## [Mg(C$_6$H$_5$O$_7$)(OH)(H$_2$O)$_2$]²⁻(aq), octahedral, singlet, ligand bound by 1 alcohol OH and 2 carboxyl O, protonated at coordinated alcohol O; ligand, in any protonation state: citrate
B3LYP-D4/C-PCM with 12 explicit outer waters results
mean bond length from Mg to the ligand's carboxyl O: 2.104 Å
mean bond length from Mg to the ligand's alcohol OH: 2.123 Å
mean bond length from Mg to hydroxide: 1.994 Å
mean bond length from Mg to water: 2.104 Å
number of hydrogen bonds donated to the outer waters: 4
number of hydrogen bonds accepted from the outer waters: 13